Calculated properties

When Mg3ZnO4 in P4/mmm (-3% uniaxial strain along [100]) is calculated with B1WC, the computed band gap E_g is 4.19 eV. We ran r2SCAN+D3(BJ) on ordered Hf0.5Zr0.5S2 in P2/m (-1.6% isotropic strain within the (001) plane) and found that its computed band gap E_g is 1.05 eV. We ran HSE06 hybrid DFT on Ta2ZrN3 in Ima2 (on the lattice of Ta2NbN3) and found that its computed band gap E_g is 0.00 eV. When Ag2CdSiS2Se2 in Fmm2 is calculated with TASK, the computed band gap E_g is 1.81 eV.